Calculated properties

At the DFT-r2SCAN level, AlGaZnS2O2 (C2) ((001)-plane biaxial strain: +2%) shows an energy difference ΔE with respect to the unstrained lattice of 6.885 meV per atom and an average in-plane stress (σxx + σyy)/2 (tensile > 0) of 3.249 GPa. According to optB88-vdW, cinnabar HgTe ((11-20)-plane biaxial strain: -2%) has an energy difference ΔE with respect to the unstrained lattice of 4.115 meV per atom and an average in-plane stress (σxx + σyy)/2 (tensile > 0) of -1.046 GPa. According to SG4, beta-PtO2 (Pnnm) (-3% uniaxial strain along [001]) has an energy difference ΔE with respect to the unstrained lattice of 10.77 meV per atom and a uniaxial stress σ (positive in tension) of -10.35 GPa. According to MACE-MPA-0 (machine-learned potential), SrCdCu4O6 (Pmm2) (+2.4% biaxial strain in the (001) plane) has an energy difference ΔE with respect to the unstrained lattice of 9.192 meV per atom and an average in-plane stress (σxx + σyy)/2 (tensile > 0) of 4.851 GPa. According to DFT-r2SCAN, GaS (Pnnm) (+2% uniaxial strain along [100]) has an energy difference ΔE with respect to the unstrained lattice of 0.438 meV per atom and a uniaxial stress σ (positive in tension) of 0.324 GPa. According to EAM (force field), beta1-Cu3Al (Fm-3m) (-1.5% uniaxial strain along [111]) has an energy difference ΔE with respect to the unstrained lattice of 2.502 meV per atom and a uniaxial stress σ (positive in tension) of -5.161 GPa. According to DFT (LDA), MgCa2N2 (C2/m) ((001)-plane biaxial strain: -1%) has an energy difference ΔE with respect to the unstrained lattice of 1.730 meV per atom and an average in-plane stress (σxx + σyy)/2 (tensile > 0) of -1.692 GPa. According to PET-OMat-S (machine-learned potential), Y3AsTe2 (P-3m1) ((0001)-plane biaxial strain: +0.75%) has an energy difference ΔE with respect to the unstrained lattice of 0.591 meV per atom and an average in-plane stress (σxx + σyy)/2 (tensile > 0) of 0.450 GPa. At the DFT-PBEsol level, In2ScN3 (P-3m1) ((0001)-plane biaxial strain: -1.5%) shows an energy difference ΔE with respect to the unstrained lattice of 7.676 meV per atom and an average in-plane stress (σxx + σyy)/2 (tensile > 0) of -6.696 GPa. At the DFT-r2SCAN level, Hg4MgSTe4 (Imm2) (-2% uniaxial deformation along [001]) shows an energy difference ΔE with respect to the unstrained lattice of 0.828 meV per atom and a uniaxial stress σ (positive in tension) of -0.392 GPa. At the DFT-PBEsol level, chalcopyrite MgSiP2 (I-42d) (+2% uniaxial deformation along [100]) shows an energy difference ΔE with respect to the unstrained lattice of 1.794 meV per atom and a uniaxial stress σ (positive in tension) of 1.428 GPa. At the PET-OMAD-S (machine-learned potential) level, AlAgS2 (P3m1) ((10-10)-plane biaxial strain: -1%) shows an energy difference ΔE with respect to the unstrained lattice of 1.863 meV per atom and an average in-plane stress (σxx + σyy)/2 (tensile > 0) of -1.677 GPa. At the DFT (LDA) level, beta-Ga2Se3 (Cc) ((010) plane strained biaxially by +4.5%, remaining dimensions unchanged) shows an energy difference ΔE with respect to the unstrained lattice of 26.56 meV per atom and an average in-plane stress (σxx + σyy)/2 (tensile > 0) of 3.686 GPa. According to PET-OMat-S+D3(BJ) (machine-learned potential), In3GaSe2S2 (R3m) (-1% biaxial strain in the (0001) plane) has an energy difference ΔE with respect to the unstrained lattice of 1.399 meV per atom and an average in-plane stress (σxx + σyy)/2 (tensile > 0) of -0.902 GPa. At the DFT-PBEsol level, LaBaNO (R3m) ((10-10)-plane biaxial strain: +0.5%) (remark: doubtful: a reported test of magnetic order or of stability may not show what is said of it) shows an energy difference ΔE with respect to the unstrained lattice of -0.262 meV per atom. According to GAM, AlIn3As2Sb2 (P3m1) (+1% uniaxial deformation along [0001]) has an energy difference ΔE with respect to the unstrained lattice of 0.744 meV per atom and a uniaxial stress σ (positive in tension) of 0.763 GPa.